First-principles data

MoZrTa2Si2 in Fmm2
functional: vdW-DF3-opt2
volume: 16.3 Å³/atom

CuZnAu2Sc2 in I4/mmm
functional: PET-MAD-S 1.6 (machine-learned potential)
formation energy: -0.60 eV/atom